Calculated properties

crystal	symmetry	system	functional	remark	result
Li2ScInO4	I-4m2	(100) surface, 4.2 Å film	PBE	-	electron affinity 2.83 eV
ordered W<sub>0.25</sub>Mo<sub>0.75</sub>S<sub>2</sub>	Cm	2D sheet, 1-layer	r²SCAN+D3(BJ)	-	calculated band gap 1.81 eV
LiScS<sub>2</sub>	P3m1	chlorine at the sulfur position (Cl<sub>S</sub>) (site 6 of 6), 1-in-18 replacement	AM05	doubtful: the moment doesn't fit the electron count, so bands are partly filled on this k-mesh	total magnetization of the cell 0.545 μ_B; maximum local spin moment 0.165 μ_B
Ti<sub>2</sub>NbTa<sub>2</sub>C<sub>5</sub>	R3m	nitrogen at the carbon position (N<sub>C</sub>) (next to 3 Nb and 3 Ta), dopant: N, 20%	LDA	doubtful: the average over energy may be far from the value at the Fermi level itself, and can even change the other way	density of states within about 0.4 eV of the Fermi energy 0.326 states/eV per atom